We ran r²SCAN+SOC on the neutral point defect Hf(Zr) in ordered Hf₁.₅Zr₀.₅NbN₃ in P6̄m2, no. 187 (48-atom cell, μi = μi(pure element)) and found that its formation energy is 0.15 eV.

We ran r²SCAN+D3(BJ) on the neutral point defect Sn(Pt) (next to 3 S and 3 Se) in SnPt₃S₃Se₅ in Pm, no. 6 (24-atom cell, μi = μi(pure element)) and found that its formation energy is -0.05 eV.

We ran DFT (r2SCAN) on a neutral C vacancy (next to 3 Hf and 3 Ti) in Hf2WTiC4 in R3m (32-atom cell, from the pure elements) and found that its formation energy is 1.37 eV.

When the neutral point defect V(In) in CoPdAu₂In in P3m1, no. 156 (30-atom cell, μi = μi(pure element)) is calculated with r²SCAN+rVV10 (remark: doubtful: it includes the strain energy of another functional's geometry), the formation energy is 2.41 eV.

We ran optPBE-vdW on the neutral point defect V(S) (site 2 of 6) in MgCd₂S₃ in Cm, no. 8 (36-atom cell, μi = μi(pure element)) (remark: doubtful: it includes the strain energy of another functional's geometry) and found that its formation energy is 2.44 eV.

When the neutral point defect V(Cl) in PbFCl-type CaHCl in P4/nmm, no. 129 (48-atom cell, μi = μi(pure element)) is calculated with DFT-PBEsol, the formation energy is 4.27 eV.

We ran r²SCAN+rVV10 on a neutral O interstitial in Ag6Cu5Al in Amm2 (36-atom cell, from the pure elements) (remark: doubtful) and found that its formation energy is -2.59 eV.

We ran MACE-MPA-0 (machine-learned potential) on the neutral point defect V(Se) (site 2 of 3) in Y₆AsSe₅ in C2/m, no. 12 (36-atom cell, μi = μi(pure element)) and found that its formation energy is 3.88 eV.

When a neutral As vacancy (site 8 of 8) in In7AlAs8 in R3m (48-atom cell, from the pure elements) is calculated with DFT-PBEsol (remark: doubtful), the formation energy is 3.19 eV.

We ran LAK on the neutral point defect V(Ge) (site 4 of 6) in Ge₁₁Si in C2, no. 5 (Si-rich environment, 48 atoms per supercell) (remark: doubtful: it includes the strain energy of another functional's geometry) and found that its formation energy is 2.73 eV.

We ran DFT (r2SCAN) on a neutral Cd vacancy (next to 2 S and 2 Se) in Pb2Cd2SSe3 in P1 (32-atom cell, from the pure elements) and found that its formation energy is 3.30 eV.

We ran hybrid DFT (HSE06) on the neutral point defect V(Ce) in CeNiSb₂ in P4/nmm, no. 129 (32-atom cell, μi = μi(pure element)) (remark: doubtful: it includes the strain energy of another functional's geometry) and found that its formation energy is 4.52 eV.

We ran DFT (r2SCAN) on a neutral Pt-on-W antisite (next to 4 Cu and 8 Pt) in W2CoPt4Cu in P4/mmm (32-atom cell, from the pure elements) and found that its formation energy is -2.08 eV.

When the neutral point defect Oᵢ in ScRhNi₂B in P4/mmm, no. 123 (30-atom cell, μi = μi(pure element)) is calculated with hybrid DFT (HSE06) (remark: doubtful: it includes the strain energy of another functional's geometry), the formation energy is -2.57 eV.

We ran DFT (r2SCAN) on the neutral point defect V(Se) (site 2 of 3) in Ba₂TiSe₄ in P2₁/m, no. 11 (28-atom cell, μi = μi(pure element)) and found that its formation energy is 4.06 eV.

When the neutral point defect V(Ga) (site 3 of 4) in Y₂AgGa₉ in P4/mmm, no. 123 (24-atom cell, μi = μi(pure element)) is calculated with PET-OMat-S (machine-learned potential), the formation energy is 0.81 eV.